{"compound": "Cu6TiIn", "space_group": "Pmm2, No. 25", "system": "1:1 superlattice", "method": "PET-OMAD-S (machine-learned potential)", "bulk modulus [GPa]": 132}
{"compound": "SrO (strontium oxide)", "space_group": "P63/mmc, No. 194", "method": "rigid-ion Morse (force field)", "bulk modulus [GPa]": 73, "observed": "SrO (rock salt, Fm-3m): bulk modulus 91.21 GPa (single crystal, 298 K, adiabatic, ultrasonic pulse)"}
{"compound": "Ti4Zn2ON", "space_group": "Amm2, No. 38", "system": "1:1 superlattice", "method": "SevenNet-0 (machine-learned potential)", "bulk modulus [GPa]": 150}
{"compound": "MoW", "space_group": "P4/mmm, No. 123", "system": "3:3 superlattice", "method": "r2SCAN meta-GGA", "bulk modulus [GPa]": 295}
{"compound": "Sr2CaMgCd2Sb2As2", "space_group": "Cm, No. 8", "method": "MACE-MPA-0 (machine-learned potential)", "bulk modulus [GPa]": 40}
{"compound": "Mn3Fe3Ge2", "space_group": "Pmmn", "system": "2 + 2 superlattice", "method": "PET-OMat-S (machine-learned potential)", "bulk modulus [GPa]": 202}
{"compound": "Cu2C2N2SeS", "space_group": "P3m1, No. 156", "system": "1:1 superlattice", "method": "MACE-MPA-0 (machine-learned potential)", "bulk modulus [GPa]": 46}
{"compound": "Ru2Co2Cu2AlGa", "space_group": "P4mm, No. 99", "system": "1:1 superlattice", "method": "PET-OMat-S (machine-learned potential)", "bulk modulus [GPa]": 173}
{"compound": "MgZr2In", "space_group": "P4/mmm, No. 123", "method": "PET-OMAD-S (machine-learned potential)", "bulk modulus [GPa]": 82}
{"compound": "Cs2CaMgSb2", "space_group": "P-4m2, No. 115", "method": "PET-OMat-S (machine-learned potential)", "bulk modulus [GPa]": 17}
{"compound": "CsZnAs", "space_group": "P63/mmc, No. 194", "method": "r2SCAN meta-GGA", "bulk modulus [GPa]": 34}
{"compound": "Ta6AgAu", "space_group": "P4/mmm, No. 123", "system": "1:1 superlattice", "method": "EAM (force field)", "bulk modulus [GPa]": 173}